First-principles data

At the BEEF-vdW on rev-vdW-DF2 geometries level, an ordered monolayer of the aminosilane C12H29NSi (O-H* + R-SiMe2(NMe2) → O-SiMe2R* + HNMe2, R = octyl) on Si(111), with one OH on each top Si atom (2.23 molecules per nm², 2 per cell) (remark: not checked against measurements) shows an energy of reaction per attached molecule starting from the unfunctionalised substrate and the gas (negative if downhill) of -1.14 eV.

According to r²SCAN, a freestanding 0.59 nm (101) film of MoSi₂ (molybdenum disilicide) (I4/mmm) (6-atomic-layer slab, both surfaces Si-terminated, unrelaxed spacing of 0.99 Å to the subsurface Mo layer, ordered N adlayer (7.4 atoms/nm²) on the top surface, T = 300 K, transport along [010]) (remark: not checked against measurements; partly reconstructed from the ideal cut; magnetic here, unlike the bulk, perhaps spuriously; functionals differ widely on its moments) has a Sharvin conductance per width G_Sh/W at a Fermi-level offset of -0.2 eV of 5.09 G₀/nm, a Sharvin conductance per width G_Sh/W at a Fermi-level offset of -0.1 eV of 4.53 G₀/nm, a Sharvin conductance per width G_Sh/W at a Fermi-level offset of +0.1 eV of 4.55 G₀/nm and a Sharvin conductance per width G_Sh/W at a Fermi-level offset of +0.2 eV of 4.51 G₀/nm.

According to r2SCAN ΔSCF on r2SCAN+rVV10 geometries, a C atom (bonded to 3 H and Al; C-Al 1.95 Å) of intact adsorbed AlMe2Cl on (101̄0)-oriented AlN whose outermost Al atoms each carry one NH₂ and whose outermost N atoms each carry one H (adsorbate coverage of 1.08 per nm²) (remark: its lab check passed, but had no case like this) has a BE(C 1s) relative to E_vac of the surface prior to adsorption (single-line experimental calibration) of 287.41 eV.

According to HSE06 (partly with r2SCAN force constants) + T-matrix and Boltzmann transport, Fe on C's site in 4H-SiC (P63mc) (4H polytype, quasi-cubic (k) C site, charge +1, 1 unpaired electron, Fe relaxed off the site, like an interstitial beside a vacancy, no free-carrier scattering, 1e20 defects/cm³, averaged over directions) (remark: the same calculation in r2SCAN missed its lab check on dopants that give free carriers; the defect's scattering is probably a little low; leaves out scattering by the defect's spin or reorientation; may not be converged in the phonon mesh; from a small supercell, whose images affect the defect strongly) has a phonon thermal conductivity at 300 K with defect-induced force-constant changes but no mass difference of 196 W/(m K).

According to RPBE, interstitial P in Co (Fm-3m) (ferromagnetic, another low site, P next to 6 Co, host Co displaced off the lattice sites, 1.32 Å from the nearest ideal Co site) (remark: rough, from a coarse k-mesh) has a defect relaxation volume of 15.5 Å3.

According to r2SCAN+rVV10, C2H4 adsorbed on bare In0.5Ga0.5As(110) (coverage 0.69 per nm², intact) (remark: this method missed its lab check; the alloy is an ordered stand-in) has an adsorption energy, negative when adsorption is favourable of -0.57 eV.

At the ωB97M-V//ωB97X-D3(BJ) level, the gas-phase dissociation GaCl2(hmds)⁺ → GaCl(hmds) + Cl⁺ (hmds: bis(trimethylsilyl)amido) (remark: not checked against measurements) shows a ΔE_diss(0 K) of 8.86 eV.

At the r2SCAN with a full core hole level, an O atom (neighbours Ga at 1.87 Å (which has 4 O), Zn at 1.93 Å (4 O), Zn at 2.00 Å (5 O), Zn at 2.01 Å (4 O)) in amorphous Ga-Zn-O with Ga:Zn = 1:2 (pristine structure from quench run 2, 1 eV line broadening, absolute energy scale set by the measured peak of ZnO) (remark: such values missed their lab check; a learned potential made the glass) shows an O K-edge onset energy (σ = 0.25 Mb) of 532.97 eV, a center of gravity of the O K-edge absorption from 528 to 548 eV of 538.86 eV, an O K-edge NEXAFS peak position (1st of 2) of 534.8 eV and a position of the 2nd of 2 oxygen K-edge absorption peaks of 537.5 eV.

According to LDA, NbOI₂-structured monolayer NbOCl₂ (ε_halogen-bridged = +4%, other axis fixed, relaxed from a polar start) (remark: not checked against measurements) has a lattice constant along the metal-oxygen chain axis of 3.821 Å, a repeat distance along the halogen-bridged axis of 6.854 Å, an out-of-plane distance Δz between the two surface atomic planes of 3.80 Å, a metal dimerisation, long minus short metal-metal distance across the halogen bridges of 0.884 Å, a 2D in-plane polarisation of 66 pC/m and an effective charge from the dipole moment per metal atom divided by its polar displacement of 10.7 e.

At the HSE06//r2SCAN+rVV10 level, the reaction O(surface) + F2(g) → 2 F(surface) + 1/2 O2(g) on fluorinated anatase TiO₂(001) (F_term = 4.7 nm⁻²) after exchanging 2.3 O nm⁻² for 2 F each (1.28 nm² slab cell) (remark: not checked against measurements; a rebuilt layer, which a real surface needn't reach) shows a mean ΔE_rxn from zero up to this coverage of -4.32 eV.

According to RPBE + harmonic transition-state theory on rescaled r2SCAN geometries and vibrations, Pᵢ migration in CoSi₂ (cobalt disilicide) (Fm3̄m) (P_Co at rest (Co ejected), p(P2) = 1 bar, infinite dilution, compound formation suppressed) (remark: not checked against measurements; reaching this path from the most stable site may cost more) has a base-10 logarithm of the permeability in atoms per meter per second at 100 °C of -21.7, a base-10 logarithm of the permeability in atoms per meter per second at 400 °C of -4.0 and a base-10 logarithm of the permeability in atoms per meter per second at 800 °C of 4.3.

At the HSE06-D3(BJ)//r2SCAN+rVV10 level, the etch step (*O)3SiF + HF(g) + NH3(g) → (*O)2SiF2 + *OH + NH3(g) (HF breaking the Si-O back bond, with NH3 as the proton's relay) on α-cristobalite SiO₂(101) surface with a coverage of 4.9 F/nm² (A_cell = 1.63 nm²) (remark: not checked against measurements) shows a co-adsorption energy of the two reactant molecules (negative if bound) of -1.01 eV, a reaction energy ΔE_r (free reactants → free products) of -0.26 eV, an energy of reaction from infinitely separated reactants to surface-bound products prior to desorption of -0.69 eV and an E_des of the gaseous product of 0.43 eV.

At the transition-state theory on r2SCAN+rVV10 with PBEsol's prefactor level, a lone Co adatom on the W-alloyed Cu(100) surface, with W in 25% of top-layer sites (remark: not checked against measurements; the adatom is metastable, as it's lower once it enters or rearranges the surface; the adatom is partly embedded, or the surface buckles under it; probably depends on the cell's size; the added element's arrangement is assumed; the prefactor is assumed, and may be tenfold off) shows a k_hop,2 per path, second-easiest direction (T = 25 °C) of 4.2 s⁻¹, a k_hop,2 per path, second-easiest direction (T = 100 °C) of 1100 s⁻¹, a k_hop,2 per path, second-easiest direction (T = 250 °C) of 600000 s⁻¹ and a k_hop,2 per path, second-easiest direction (T = 400 °C) of 2e+07 s⁻¹.

According to r2SCAN+rVV10, Sr-substituted polar orthorhombic Hf₀.₅Zr₀.₅O₂ with Sr on 3.12% of cation sites, having compensating vacancies on 1.56% and uncompensated vacancies on 1.56% of its O sites (cell relaxed to zero stress, single Zr₁₆Hf₁₅SrO₆₂ SQS, all units switched together via the tetragonal structure) has a transition-state volume per cation of 33.82 Å3 and a calculated E_gap (at the transition state) of 1.6 eV.

According to RPBE, V_O near the interface of HfO₂/SiO₂ on Si₀.₇₅Ge₀.₂₅(001) pseudomorphically strained to Si (1.2 Å into the amorphous SiO2 from interface 1, the upper (001) face of Si0.75Ge0.25 against SiO2, total charge 0, reaction: Si-Si + HF → Si-F + H-Si) (remark: one path at one site in one model; may include a change elsewhere in the stack; not checked against measurements) has an initial-state energy relative to the isolated neutral site and gas-phase HF of 0.08 eV, a transition-state energy relative to the isolated neutral site and gas-phase HF of 1.27 eV and an E_FS relative to neutral site + HF(g) of -1.27 eV.

At the r²SCAN level, an In atom (neighbours O at 2.08, 2.12, 2.13, 2.17, 2.23 and 2.35 Å; nearest metal Ga at 2.90 Å; 2.51 Å from the defect) at interstitial H (charge +1; as a hydroxyl; nearest metals Ga at 2.4 Å, Ga at 2.5 Å, In at 2.5 Å, Ga at 2.7 Å and Ga at 3.3 Å) in amorphous In-Ga-O with In:Ga = 1:5 (remark: not checked against measurements; a learned potential made the glass; without the cell's charged background, about 0.2 eV higher per unit of positive charge; with the core hole its sign may differ) shows an In 1s binding energy shift without final-state effects, relative to the In average in the defect-free film of -0.11 eV and an initial-state chemical shift of the In 1s XPS binding energy from the same atom's defect-free value of 0.28 eV.